Task: estimate the GFN1-xTB (tight binding) result for Ga2AlPAs2 (P3m1).
Answer: elastic tensor component C44 28.59 GPa, Poisson's ratio (Voigt–Reuss–Hill average) 0.275, empirically predicted hardness HV 4.740 GPa, speed of sound (longitudinal, polycrystalline) 4.901 km/s, transverse acoustic velocity vT in polycrystalline form 2.730 km/s and θD from the mean sound velocity 319.1 K